1. Cu₂Al₃ [P-3m1], free-standing [0001] NW (diameter 0.86 nm), 20-atom Al₁₂Cu₈ repeat unit: PBEsol on rescaled r2SCAN geometries (remark: not checked against measurements) excess energy over the bulk crystal (0 K) 0.608 eV/atom, excess energy per nominal surface area (0 K) 1.44 J/m²
2. ScAl [Pm-3m], freestanding 1.85 nm (111) film, 19 atomic planes, top and bottom surfaces terminated by aluminum: RPBE on rescaled r2SCAN geometries (remark: not checked against measurements) excess energy over the bulk crystal (0 K, surplus atoms referred to Al metal) 0.178 eV/atom, excess energy per nominal surface area (0 K, surplus atoms referred to Al metal) 1.34 J/m²
3. Nb3Al [Pm-3n], free-standing 0.83 nm diameter [100] nanowire, 16 atoms per repeat, as Al4Nb12: RPBE on rescaled r2SCAN geometries (remark: not checked against measurements) excess energy over the bulk crystal (0 K) 1.126 eV/atom, excess energy per nominal surface area (0 K) 2.10 J/m²
4. Al₃Hf [I4/mmm], freestanding 2.35 nm (112) film, D0_22 structure, 10 atomic layers thick: RPBE on rescaled r2SCAN geometries (remark: not checked against measurements) excess energy over the bulk crystal (0 K) 0.130 eV/atom, excess energy per nominal surface area (0 K) 1.40 J/m²
5. Pt2Al3 [P-3m1], free-standing 1.25 nm diameter [0001] nanowire, 40 atoms per repeat, as Al24Pt16: RPBE on rescaled r2SCAN geometries (remark: not checked against measurements) excess energy over the bulk crystal (0 K) 0.444 eV/atom, excess energy per nominal surface area (0 K) 1.36 J/m²
6. VSi2 [P6222], free-standing 1.48 nm thick (0001) film, 7 atomic layers: PBEsol on rescaled r2SCAN geometries (remark: not checked against measurements) excess energy over the bulk crystal (0 K) 0.252 eV/atom, excess energy per nominal surface area (0 K) 2.39 J/m²
7. titanium (Ti) [P6₃/mmc], freestanding 0.46 nm (0001) film, 2-layer slab: r2SCAN meta-GGA (remark: not checked against measurements; magnetic here, unlike the bulk, perhaps spuriously) excess energy over the bulk crystal (0 K) 0.842 eV/atom, excess energy per nominal surface area (0 K) 1.81 J/m²
8. tantalum disilicide (TaSi₂) [P6₂22], free-standing [0001] NW (diameter 1 nm), 36-atom Ta₁₂Si₂₄ repeat unit: RPBE on rescaled r2SCAN geometries (remark: not checked against measurements; partly reconstructed from the ideal cut) excess energy over the bulk crystal (0 K) 0.703 eV/atom, excess energy per nominal surface area (0 K) 1.92 J/m²
9. cobalt monosilicide (CoSi) [P2₁3], free-standing [110] NW (diameter 1.35 nm), 84-atom Co₄₂Si₄₂ repeat unit: RPBE on rescaled r2SCAN geometries (remark: not checked against measurements) excess energy over the bulk crystal (0 K) 0.430 eV/atom, excess energy per nominal surface area (0 K) 2.13 J/m²
10. Al3Ir [P63/mmc], free-standing 0.56 nm diameter [10-10] nanowire, 12 atoms per repeat, as Al9Ir3: RPBE on rescaled r2SCAN geometries (remark: not checked against measurements; partly reconstructed from the ideal cut) excess energy over the bulk crystal (0 K) 1.032 eV/atom, excess energy per nominal surface area (0 K) 1.49 J/m²
11. platinum dialuminide (PtAl₂) [Fm-3m], free-standing [100] NW (diameter 0.94 nm), 24-atom Al₁₆Pt₈ repeat unit: r2SCAN meta-GGA (remark: not checked against measurements) excess energy over the bulk crystal (0 K) 0.753 eV/atom, excess energy per nominal surface area (0 K) 1.66 J/m²
12. tantalum monocarbide (TaC) [Fm-3m], freestanding 0.22 nm (100) film, 1 monolayer: r2SCAN meta-GGA (remark: not checked against measurements; magnetic here, unlike the bulk, perhaps spuriously) excess energy over the bulk crystal (0 K) 1.513 eV/atom, excess energy per nominal surface area (0 K) 2.43 J/m²
13. titanium aluminide (TiAl) [P4/mmm], freestanding 1.16 nm (111) film, 5 atomic layers thick, indices refer to the four-atom unit cell: RPBE on rescaled r2SCAN geometries (remark: not checked against measurements) excess energy over the bulk crystal (0 K) 0.273 eV/atom, excess energy per nominal surface area (0 K) 1.54 J/m²
14. rhenium (Re) [P6₃/mmc], freestanding 0.67 nm (0001) film, 3-layer slab: PBEsol on rescaled r2SCAN geometries (remark: not checked against measurements) excess energy over the bulk crystal (0 K) 0.875 eV/atom, excess energy per nominal surface area (0 K) 3.21 J/m²
15. Nb [Im-3m], free-standing 1.82 nm thick (111) film, 19 atomic layers: RPBE on rescaled r2SCAN geometries (remark: not checked against measurements) excess energy over the bulk crystal (0 K) 0.278 eV/atom, excess energy per nominal surface area (0 K) 2.19 J/m²
16. Pd2Al3 [P-3m1], free-standing 3 nm thick (10-10) film, 25 atomic layers, both faces Al-terminated: RPBE on rescaled r2SCAN geometries (remark: not checked against measurements) excess energy over the bulk crystal (0 K, surplus atoms referred to Al metal) 0.082 eV/atom, excess energy per nominal surface area (0 K, surplus atoms referred to Al metal) 1.21 J/m²
17. Ru2Al3 [I4/mmm], free-standing 1.31 nm thick (110) film, 6 atomic layers: r2SCAN meta-GGA (remark: not checked against measurements) excess energy over the bulk crystal (0 K) 0.289 eV/atom, excess energy per nominal surface area (0 K) 2.24 J/m²
18. IrSi [Pnma], free-standing 1.33 nm diameter [010] nanowire, 32 atoms per repeat, as Ir16Si16: RPBE on rescaled r2SCAN geometries (remark: not checked against measurements) excess energy over the bulk crystal (0 K) 0.549 eV/atom, excess energy per nominal surface area (0 K) 2.03 J/m²
19. ditungsten nitride (W₂N) [I4₁/amd], free-standing [110] NW (diameter 0.78 nm), 24-atom W₁₆N₈ repeat unit: PBEsol on rescaled r2SCAN geometries (remark: not checked against measurements; partly reconstructed from the ideal cut) excess energy over the bulk crystal (0 K) 1.135 eV/atom, excess energy per nominal surface area (0 K) 2.96 J/m²
20. osmium monosilicide (OsSi) [Pm-3m], freestanding 0.76 nm (111) film, 9 atomic planes, top and bottom surfaces terminated by silicon: PBEsol on rescaled r2SCAN geometries (remark: not checked against measurements) excess energy over the bulk crystal (0 K, surplus atoms referred to diamond Si) 0.341 eV/atom, excess energy per nominal surface area (0 K, surplus atoms referred to diamond Si) 1.64 J/m²
21. ditantalum nitride (Ta₂N) [P-3m1], freestanding 2.45 nm (0001) film, slab of 15 atomic layers cleaved to leave Ta 1.26 Å above the underlying N plane on each face: RPBE on rescaled r2SCAN geometries (remark: not checked against measurements) excess energy over the bulk crystal (0 K) 0.193 eV/atom, excess energy per nominal surface area (0 K) 2.78 J/m²